Calculated properties

RPA@r2SCAN gives InSb2Se4 (Cm, No. 8) (R3m ordered phase) (remark: doubtful: it includes the strain energy of another functional's geometry) an energy per atom referenced to the C2/m-ordered phase with 40% unlike pairs of 14.77 meV per atom.